Formula, Space group, Case, Theory, Remark, Result
reaction RuCp2* + O* → Ru(cyclo[CCHCHCHCH])(Cp)* + OH* on Ru(0001) precovered with 10.1 O per nm², -, 1.59 nm² cell, RPBE//rev-vdW-DF2, "includes a transfer of charge that depends on the cell, and is probably overstated", energy barrier measured from the isolated adsorbed reactants 2.45 eV
nickel monoaluminide, "Pm-3m, cubic", "phosphorus trapped by the nickel vacancy, P next to 8 Al and 6 Ni, including the vacancy's formation, P taken from P2 gas, removed Ni referred to the pure element", RPBE on rescaled r2SCAN geometries, not checked against measurements, E_sol (no ZPE) 1.38 eV; heat of solution with the ZPE correction calculated in r2SCAN 1.40 eV
clean W(110), -, "reaction Ru(tmm)(CO)3 → Ru(tmm)(CO)3* (between the inhibitors; Ru(tmm)(CO)3 = tricarbonyl(trimethylenemethane)ruthenium) at a full inhibitor layer of (dimethylamino)trimethylsilane (bound by SiMe3(NMe2) → SiC5H14N* + ½ H2; 2.0 per nm²), 1.48 nm² cell", optB88-vdW//r2SCAN+rVV10, not checked against measurements, "reaction energy before product desorption, relative to the separated reactants -1.78 eV"
"hydroxylated rutile SnO2(110), with 4.7 terminal OH and 4.7 bridging OH per nm²", -, "reaction O-H* + (O)2Sn(NMe2)2* → (O)3Sn(NMe2)* + HNMe2 (later ligand exchange; following O-H* + Sn(NMe2)4 → O-Sn(NMe2)3* + HNMe2 and then O-H* + O-Sn(NMe2)3* → (O)2Sn(NMe2)2* + HNMe2; the grafted Sn is bonded to two O of the surface), 1.29 nm² cell", RPBE//r2SCAN+rVV10, "not checked against measurements; charge probably enters the slab's conduction band, so it's sensitive to the k-mesh and method; sensitive to the slab's thickness; the proton has already passed before the step; the starting fragment isn't quite the equation's", "ΔE(ads. products), pre-desorption reaction energy 1.01 eV; ΔE_des of the gaseous product 0.03 eV"
La_Zr–V_O complex at the 180° (100) domain wall in orthorhombic Pca2_1 ZrO2, -, "with the tetragonal pattern reversed and the polar layers in register, charge +1, defect at (0, 0, 0) and (0.25, -0.25, -0.25) of the non-polar parent's cell, 3-fold O site, one defect per 51 Å² of wall", r2SCAN+rVV10, "not checked against measurements; the wall slides freely from some places; the wall is held partway through a step, so it depends on the defects' spacing; uncorrected for its images' field, which can attract the wall", defect–domain-wall binding energy (positive = attractive) 0.820 eV
the aqueous equilibrium [Cu(H2O)4]⁺ + C5HF6O2⁻ ⇌ [Cu(C5HF6O2)(H2O)2] + 2 H2O, -, "ligand, in any protonation state: hexafluoroacetylacetonate", PBE0-D3(BJ)/SMD//B3LYP-D4 with no outer waters, the same calculation in ωB97M-V/SMD missed its lab check; the method's mean absolute error on like measurements is 8.8 log units, log10 K_assoc at T = 25 °C 4.7
bulk PbF2, Fm-3m, etch reaction PbF2(s) + Hacac(g) → PbF(acac)(g) + HF(g), r2SCAN+rVV10, -, "overall reaction energy, normalised to the number of atoms removed 2.19 eV"
amorphous In-Ga-Zn-O (In:Ga:Zn = 1:2:1), -, "Zn atom (bonded to 5 O at 2.00 to 2.24 Å), defect-free, quenched sample 4", LAK on r2SCAN geometries, such values missed their lab check; a learned potential made the glass, electric quadrupole interaction constant C_Q(⁶⁷Zn) 22.5 MHz
zinc-blende AlAs, F-43m, "interstitial Ag, with the pure elements as reservoirs", HSE06, a lower state may be missing; not checked against measurements, "formation energy (E_F = E_g/2) 1.82 eV; favored charge state for the Fermi level at the gap center 1 e; E_f(q = +1, E_F = E_VBM) 0.77 eV; E_f(q = 0, E_F = E_VBM) 2.75 eV"
F interstitial defect in amorphous Ga2O3, -, "at a site where it rests at charge -1 as a fluoride ion, with F bonded to Ga at 1.95 Å, Ga at 1.98 Å, Fermi level at the conduction band minimum, against ½F2", HSE06, a learned potential made the glass; not checked against measurements; one site in one model, E^f (q = -1) -3.82 eV
tellurium–iodine neutral-atom pair in isolation, -, "lowest electronic state found, relative to the separate atoms", scalar-relativistic Hartree-Fock, not checked against measurements, potential energy of interaction with the atoms 2.4 Å apart -0.116 eV
[Ru(HO2)(OH)4(H2O)]- in aqueous media, -, "octahedral, triplet, ligand bound by 1 O, protonated at O; ligand, in any protonation state: peroxide", B3LYP-D4/C-PCM with 12 explicit outer waters, -, ⟨r(Ru–O_lig)⟩ 1.951 angstrom; mean bond length ⟨Ru–OH⟩ 1.985 angstrom; average ruthenium–water bond length 2.158 angstrom; number of hydrogen bonds accepted from the solute by outer-shell water molecules 5; no. of H-bonds accepted from outer H₂O 10